[HSE] Al3Cu3Ag in I4mm: volume per atom = 14.0 Å3/atom